Simulation summary

Within BEEF-vdW, the (0 1 0) surface plane of orthorhombic ordered Cd$_{0.8}$Zn$_{0.2}$Se$_{0.4}$Te$_{0.6}$ [Imm2, #44] (4.4-Å-thick slab) is found to have an EA of 3.94 eV.
orthorhombic AgBaCuSe$_2$ [Cmme, #67] was studied in DD-RSH-CAM, where its calculated VBM–CBM gap equals 2.22 eV.
The C$_{N}^{×}$ defect in monoclinic C$_3$N$_2$Ti$_8$ [C2/m, #12] (26 atoms per supercell) was studied in r2SCAN, where its mean density of states in a window of roughly ±0.4 eV centred on E$_F$ equals 0.450 states/eV per atom.
Within r2SCAN-L, the Tc$_{Mn}$ defect in orthorhombic MnO$_4$Rb [Pnma, #62] (1 out of 4) is found to have a substitution energy of -1.26 eV.
The Zn$_{Cu}$ defect (site 2 of 2) in orthorhombic Cu$_2$Rb$_2$Te$_4$Ti [C222, #21] (1 out of 8) was studied in HSE06 (remark: doubtful: it includes the strain energy of another functional's geometry), where its substitution energy equals 0.40 eV.
Within HSE06, the Vac$_{Pt}^{×}$ defect (7-fold site) in monoclinic Ag$_2$La$_3$Pt$_7$ [C2/m, #12] (36 atoms per supercell) is found to have a mean density of states in a window of roughly ±0.4 eV centred on E$_F$ of 0.409 states/eV per atom.
Within r2SCAN, monoclinic CdGa$_6$N$_2$P$_5$ [C2, #5] (middle dopant–dopant configuration) is found to have a unit-cell edge length a of 5.196 angstrom, a lattice parameter b of 37.18 angstrom, a lattice constant c of 5.197 angstrom and a d$_{min}$(Cd–Cd) of 5.114 angstrom.
monoclinic ordered PtS$_{0.5}$Se$_{1.5}$ [Cm, #8] was studied in r2SCAN+D3(BJ), where its average layer spacing d$_{avg}$ equals 5.251 angstrom.
Within PBEsol+SOC, the (1 1 0) surface plane of cubic AsFeMn [F$\bar{4}$3m, #216] (5.7-Å-thick slab) (remark: doubtful) is found to have a magnetic moment of 0.62 μB/atom.
Within PBEsol+D4, the (1 0 0) surface plane of tetragonal BiTeU [P4/nmm, #129] (4.3-Å-thick slab) (remark: doubtful: it includes the strain energy of another functional's geometry) is found to have a γ$_{surf}$ of 0.95 J m-2.
The Au$_{Pd}$ defect in monoclinic Cu$_3$Pd$_2$ [C2/m, #12] (1 out of 12) was studied in r2SCAN, where its unit-cell edge length a equals 8.225 angstrom, its lattice parameter b equals 3.769 angstrom, its lattice constant c equals 5.828 angstrom, its ⟨d$_{NN}$⟩ (dopant site, 12-fold coordination) equals 2.670 angstrom and its atomic volume change ΔΩ/Ω$_0$ equals 0.675 %.
monoclinic AlCsTe$_2$ [C2/c, #15] was studied in BLYP, where its orientationally averaged effective hole mass (harmonic average) equals 1.062 mₑ.
The Mn$_{Rh}$ defect in rhombohedral KRhTe$_2$ [R3m, #160] (1 out of 7) was studied in r2SCAN+rVV10, where its total spin moment m$_s$ of the cell equals 4 μB and its largest local magnetic moment (spin contribution) equals 4.168 μB.
Within PBEsol, the (1 1 0) surface plane of orthorhombic BaS$_3$V [C222$_1$, #20] (22.9-Å-thick slab) is found to have a magnetic moment of 0.09 μB/atom.
rhombohedral ErAl3B4O12 [R32] was studied in TASK, where its calculated maximum gap around the Fermi energy equals 5.166 eV.
Within optB88-vdW, the Vac$_{As}^{×}$ defect (next to 2 Al and 2 Ga) in monoclinic ordered Ga$_{2.5}$Al$_{0.5}$N$_2$As [Cm, #8] (36 atoms per supercell) (remark: doubtful) is found to have a total spin moment m$_s$ of the cell of 0.255 μB and a largest local magnetic moment (spin contribution) of 0.036 μB.